Calculated properties

| formula | space group | system | functional | calculated HOMO-LUMO gap [eV] |
|---|---|---|---|---|
| WMo3Te8 | Imm2 | neutral molybdenum vacancy (site 1 of 2), 24-atom cell | rVV10 | 0.019 |